With BEEF-vdW, we obtain for Ru2Ge (No. 62) an electronic DOS in a window of about ±0.4 eV centered on the Fermi energy of 0.942 states/eV per atom.
Calculations on BaMgAu2Zn2 (C2/m) with LDA+U yield an electronic DOS in a window of about ±0.4 eV centered on the Fermi energy of 0.480 states/eV per atom.